First-principles data

HSE06 gives V_In–3H complex near the interface of a-Al₂O₃ on a-In₃GaZn₂O₈ (2.3 Å from interface 1 on the amorphous In₃GaZn₂O₈ side) (remark: one site in one model; this method missed its lab check) an isotropic O-17 hyperfine coupling of the atom with the most spin (charge state +3) of -57.1 MHz.
LDA gives Sn-doped rutile TiO₂ (6 Sn replacing Ti in 8 formula units) (one quasi-random cell, stress-free, space group Imm2, the ideal rutile cell's axes a ≤ b, single domain at 0 K and fixed strain) (remark: the same calculation in r2SCAN+rVV10 missed its lab check; a very soft mode makes the permittivity uncertain along one axis; functionals disagree over twofold along one direction; functionals disagree on whether it's polar; undoped rutile TiO2 comes out much too soft) a mean static permittivity of 118, a static permittivity along a of 168, a static permittivity along b of 168 and a static permittivity along c of 17.1.
rev-vdW-DF2 on r²SCAN+rVV10 geometries gives the reaction Sr-O + H2O → Sr-OH + H-O of one molecule with one Sr-O bond in amorphous SrTiO3 (at one 2.65 Å bond picked as typical, with the attacked Sr bonded to 7 O, and the leaving O to 1 Ti and 3 Sr at angles of 101°, 116° and 125° to the bond) (remark: barely checked against measurements; a learned potential made the glass; other bonds change too; probably about 0.2 eV too low, to judge by coupled cluster on molecules; the search is unsure in glasses with a metal; a higher saddle may lie on the way) a transition-state energy (relative to the free gas and the empty glass) of 0.30 eV.
HISS + transition-state theory with a kT/h prefactor predicts that a near-interface Si dangling bond with three Si back-bonds at Si₂N₂O/Si(001) (1.0 Å into the Si from interface 2, total charge -1, reaction: Si-H + H in a bond of the channel → bare Si + H2) (remark: one path at one site in one model; the bonds that change differ from those named; the products have a lower arrangement; the same calculation in HSE06 missed its lab check) has a log10 of the zero-point-corrected reverse rate per second (at 125 °C) of 1.5 and a log10 of the zero-point-corrected reverse rate per second (at 400 °C) of 6.4.
optB88-vdW//rev-vdW-DF2 predicts that CO₂ on O/Ir(111) at an O precoverage of 5.8 atoms/nm² (slab cell with a surface area of 1.03 nm²) (remark: the same calculation in rev-vdW-DF2 missed its lab check on clean surfaces) has an adsorption energy (negative if bound) of -0.31 eV and a change in adsorption energy from the clean surface (positive if weaker) of -0.09 eV.
HISS gives Si on N's site next to a vacancy of N in β-Si3N4 (P63/m) (on the N site with 3 Si neighbours at a mean 1.73 Å and the N site with 3 Si neighbours at a mean 1.74 Å, net spin 0 μB at charge 0 and 1 μB at charge -1, in a metastable form at charge -1) (remark: one charge is never the lowest (negative U); such values missed their lab check) a relaxation energy (charge 0, from the geometry of charge -1) of 0.80 eV, a Huang Rhys factor (charge 0, from the geometry of charge -1) of 15, an effective phonon energy (charge 0, along the 0/-1 configuration coordinate) of 44 meV, a relaxation energy (charge -1, from the geometry of charge 0) of 0.78 eV, a Huang Rhys factor (charge -1, from the geometry of charge 0) of 15 and an effective phonon energy (charge -1, along the 0/-1 configuration coordinate) of 44 meV.
transition-state theory on r²SCAN+rVV10 gives the reaction [C4H9S]* + TaCl5 → Cl* + [C4H9S]TaCl4 at a full inhibitor layer of butanethiol (bound by BuSH → C4H9S* + ½ H2; 6.1 per nm²) on bare Cu(111) (1.48 nm² cell, gas at 10 Pa) (remark: not checked against measurements; from a constrained structure, not a true saddle; the final products' energy is unknown; the top may be a constrained point on the way into the layer; with estimated vibrations) a log10 of the net rate per site in s⁻¹, ignoring competing reactions (250 °C) of -38.7, a log10 of the net rate per site in s⁻¹, ignoring competing reactions (400 °C) of -30.1 and a log10 of the net rate per site in s⁻¹, ignoring competing reactions (550 °C) of -24.6.
r²SCAN+rVV10 gives a free-standing fluorite (Fm-3m) CeO₂(100) slab with 2 cation layers (pristine surface) (remark: not checked against measurements; it may have no barrier to the lower form; only metastable) a mean bond length of O bound to 2 cations (at the face with the lower vacuum level) of 2.16 Å, a mean Bader charge of O bound to 2 cations (at the face with the lower vacuum level) of -1.12 e, a mean bond length of O bound to 4 cations (at the face with the lower vacuum level) of 2.37 Å and a mean Bader charge of O bound to 4 cations (at the face with the lower vacuum level) of -1.20 e.
LDA gives Zn and Ti co-doped wurtzite AlN (8.33% and 8.33% of cation sites, respectively) ((0001) layer biaxially strained by +3%, one Al₄₀Zn₄Ti₄N₄₈ quasirandom cell, no configurational averaging) (remark: not checked against measurements) a longitudinal sound speed along c at open circuit of 9.04 km/s.
HISS + transition-state theory with r²SCAN prefactors gives interstitial hydrogen in amorphous indium gallium zinc oxide (In:Ga:Zn = 1:1:4) (156-atom supercell, sample 5) (remark: a learned potential made the glass; the activation energy is too high, to judge by measurements) an activation energy of the defect's diffusivity (charge +1, 100 to 400 °C) of 1.55 eV and a log10 of the diffusivity's Arrhenius prefactor in cm²/s (charge +1, 100 to 400 °C) of 0.0.
r²SCAN+rVV10 predicts that initially bare amorphous HfO2, after replacing 7.5 O per nm² by 2 Cl each (1.20 nm² cell) (remark: a rebuilt layer, which a real surface needn't reach; one patch of a glass that a learned potential made; the slab may be too thin) has a mean Bader charge before the modification (surface Hf bonded to 2 Cl of the added atoms) of 2.65 e, a mean Bader charge after the modification (surface Hf bonded to 2 Cl of the added atoms) of 2.63 e, a mean length of the intact back bonds to O before the modification (surface Hf bonded to 2 Cl of the added atoms) of 2.069 Å and a mean length of the intact back bonds to O after the modification (surface Hf bonded to 2 Cl of the added atoms) of 2.067 Å.
r²SCAN+rVV10//rev-vdW-DF2 predicts that an adlayer of CH₃O on the Al-terminated (110) surface of Al₃Ti (slab cell with a surface area of 1.4 nm²) (remark: not checked against measurements; the surface itself rearranges; at best metastable in rev-vdW-DF2; may be far too high, as forms that rebuild the surface were set aside) has a mean formation energy per adsorbate (13.6 per nm², against CH4(g), H2O(g) and H2(g)) of 0.43 eV.
PBEsol + harmonic transition-state theory on rescaled RPBE geometries and vibrations predicts that Cᵢ diffusion in cobalt (Fm3̄m) (FM order, CH₄/H₂ atmosphere with 1 bar of each gas, extrapolated from the dilute limit with compound formation suppressed) (remark: the same calculation in RPBE missed its lab check on diffusivities; beyond the dilute limit, so only a formal value) has a log10 of the permeability in atoms/(m s) (800 °C) of 14.0.
harmonic transition-state theory on rev-vdW-DF2 predicts that the reaction AlH* → Al* + H* on Ru(0001) (remark: this method missed its lab check on barriers) has a log10 of the backward rate constant in s⁻¹ (300 °C, per site at unit coverages) of 11.4.
HSE06 on r²SCAN geometries gives an O atom (bonded to 1 In and 2 Ga; 3.68 Å from the defect) at an O vacancy (charge +2; the missing O was bonded to 2 Ga and 1 Zn; nearest metals Zn at 2.8 Å, Ga at 3.0 Å, Ga at 3.1 Å, Ga at 3.1 Å and Zn at 3.1 Å) in low-density a-InGaZnO₄ (ρ = 5.24 g/cm³) (remark: such values missed their lab check; a learned potential made the glass; includes a lasting rearrangement of the glass) a quadrupole coupling C_Q of ¹⁷O of 4.92 MHz.
PBE0-D3(BJ) on r²SCAN+rVV10 geometries predicts that one CO2 molecule in porous organosilicate glass (SiCOH) with two methyl groups to three Si (modelled as Si27C18O45H54) (at one cell's bottleneck, centred 2.64 Å from the nearest atom of the undisturbed glass, closest contact C to H 2.75 Å) (remark: not checked against measurements; the glass is a bond-switching model; one of the path's saddles is unconfirmed, so the barrier may be too low; a lower path may be missing) has a barrier to permeation (highest point of the easiest path through the glass, relative to the free gas) of -0.18 eV and a barrier to diffusion (highest point of the easiest path through the glass, relative to the lowest site) of 0.15 eV.
r²SCAN+rVV10 gives one ruthenium atom on free-standing graphene with a double vacancy whose 4 edge atoms are replaced by oxygen (in its adsorbed configuration) (remark: this method missed its lab check) a distance from the sheet's mid-plane of 0.40 Å.
r²SCAN+rVV10 predicts that a C atom (in C10H10Ru; bonded to H and 2 C, and to Si of the surface) of reacted RuCp2 (rearranged) on bare NiSi(010), in the setting Pnma, whose b is the shortest axis (coverage 0.89 per nm²) (remark: the thin slab distorts; the surface is metastable, as it has a lower form; other products may be lower) has a bond length C-H of 1.11 Å, a bond length C-C of 1.51 Å, a bond length C-Si (to the surface) of 1.92 Å and a height above the adsorbate-free surface's top heavy atom of 1.9 Å.
ωB97M-V//r²SCAN+rVV10 gives the etch reaction HfO2(s) + 4 CH3COOH(g) → Hf(CH3COO)4(g) + 2 H2O(g) of bulk HfO₂ crystal (P21/c) (remark: only r2SCAN+rVV10 has a lab check's verdict) an overall reaction energy per atom removed of 0.36 eV.
RPBE predicts that the asymmetric 52.2° grain boundary (3 -4 0)/(2 -11 10) (Σ75) in bcc W (remark: not checked against measurements) has a grain boundary energy of 2.36 J/m².
HSE06 ΔSCF on r²SCAN+rVV10 geometries gives a Hf atom (in a molecule with no bond to the surface; bonded to 3 N and 5 C) of intact adsorbed HfCp(NMe2)3 on non-crystalline SiO₂ carrying 4.1 OH per nm² of surface (0.69 nm⁻² coverage) (remark: not checked against measurements; one small patch, and a learned potential made the glass; the surface is metastable, as it has a lower form; at best metastable, as a reacted form is lower; less sure for a transition metal in a compound) a core-level Hf 4f7/2 binding-energy shift (relative to Hf bonded to 3 N and 5 C in gaseous HfCp(NMe2)3) of 0.90 eV.
rev-vdW-DF2//r²SCAN+rVV10 predicts that the reaction Zn* + 2 F* + CO(g) → Zn vacancy + ZnF2(CO)(g) at a top Zn atom (originally bonded to 5 F) on ZnF2(110) (1.65 nm² cell) (remark: not checked against measurements) has an overall reaction energy per atom removed of 2.91 eV.
scalar-relativistic r²SCAN predicts that an isolated pair of neutral Na and Bi atoms (lowest electronic state found, spin-unrestricted) has an expectation value of S² (1.2 Å apart) of 0.00, an expectation value of S² (1.3 Å apart) of 0.00, an expectation value of S² (1.4 Å apart) of 0.00, an expectation value of S² (1.5 Å apart) of 0.00, an expectation value of S² (1.6 Å apart) of 2.01 and an expectation value of S² (1.8 Å apart) of 2.01.
scalar-relativistic r²SCAN predicts that an isolated system of one neutral sodium atom and one neutral calcium atom (lowest state found, E(AB) − E(A) − E(B)) (remark: not checked against measurements) has an interaction energy (0.9 Å apart) of 87.48 eV, an interaction energy (1 Å apart) of 62.07 eV, an interaction energy (1.1 Å apart) of 43.77 eV, an interaction energy (1.2 Å apart) of 30.55 eV, an interaction energy (1.3 Å apart) of 21.33 eV and an interaction energy (1.4 Å apart) of 15.03 eV.
r²SCAN predicts that an O atom (bonded to 3 Ga; 2.85 Å from the defect) at an O vacancy (charge 0; the missing O was bonded to 1 In and 2 Ga; nearest metals Ga at 2.0 Å, In at 2.0 Å, Ga at 2.7 Å, Ga at 3.2 Å and In at 3.5 Å) in amorphous In-Ga oxide (In:Ga = 3:1) (remark: such values missed their lab check; a learned potential made the glass) has a quadrupole coupling C_Q of ¹⁷O of 4.71 MHz and a field-gradient asymmetry η of 0.61.
optB86b-vdW on r²SCAN geometries gives a Cu-on-Ni substitution (CuNi) in nickel monoaluminide (Pm3̄m) (rich conditions defined by equilibrium with the elemental solids or by vacancy formation energies falling to zero, other intermetallic or compound phases disregarded) (remark: not checked against measurements) a solution energy (Ni-rich, Cu from bulk Cu) of 0.80 eV and a solution energy (Al-rich, Cu from bulk Cu) of -0.26 eV.
detailed balance with unit sticking on r²SCAN+rVV10//rev-vdW-DF2 predicts that Ni(EtCp)2 adsorbed on Si-terminated NiSi2(111) (remark: the same calculation in rev-vdW-DF2 missed its lab check on binding energies) has a log10 of the desorption rate constant in s⁻¹ (200 °C) of 5.4, a log10 of the desorption rate constant in s⁻¹ (300 °C) of 8.0 and a log10 of the desorption rate constant in s⁻¹ (400 °C) of 9.7.
harmonic transition-state theory on r²SCAN+rVV10//rev-vdW-DF2 predicts that the reaction HCHO* → CH2* + O* on Ni-terminated δ-Ni2Si(100) (axes b < a < c) (remark: the same calculation in rev-vdW-DF2 missed its lab check on barriers) has a log10 of the forward rate constant in s⁻¹ (200 °C) of 6.5, a log10 of the forward rate constant in s⁻¹ (300 °C) of 7.7, a log10 of the forward rate constant in s⁻¹ (400 °C) of 8.5, a log10 of the backward rate constant in s⁻¹ (300 °C, per site at unit coverages) of 1.9 and a log10 of the reaction probability per collision from the gas (300 °C) of 0.0.
PBE0-D3(BJ) gives the gas-phase reaction [Cd(NMe2)2]2 → 2 Cd(NMe2)2 (remark: not checked against measurements) a dissociation enthalpy at 298 K of 126.8 kJ/mol and a reaction entropy at 298 K and 1 bar of 190 J/(mol K).
r²SCAN ΔSCF on r²SCAN+rVV10 geometries gives an F atom (bonded to Hf; accepting an H bond from O; one of 3 alike) of intact adsorbed HfF4 on 4H-SiC(0001) with a monolayer of OH (one on each top Si site) (1.02 nm⁻² coverage) (remark: its lab check passed, but had no case like this; an idealized termination) a core-level F 1s binding energy (from the vacuum level of the adsorbate-free surface, calibrated to one measured line) of 689.19 eV.
PBEsol + Boltzmann transport with electron-phonon scattering gives AuCu3-type Tl₃Y (Pm3̄m) (remark: the same calculation in r2SCAN missed its lab check) a phonon-limited resistivity at 295 K of 15.7 μΩ cm and an electron mean free path at 295 K, as ρλ over the phonon-limited resistivity of 7.35 nm.
HSE06+rVV10 on r²SCAN+rVV10 geometries predicts that one Cs atom on a substrate-free 1H-MoS₂ single layer with an isolated S vacancy in the upper atomic plane of S (remark: the same calculation in r2SCAN+rVV10 missed its lab check) has a binding energy (at its deepest site, against the free atom, positive if bound) of 3.39 eV, an energy relative to the free atom (at the transition state for passing through) of 7.79 eV, an energy relative to an adatom on the pristine sheet (at its deepest site) of -1.22 eV and an energy relative to an adatom on the pristine sheet (at the transition state for passing through) of 9.97 eV.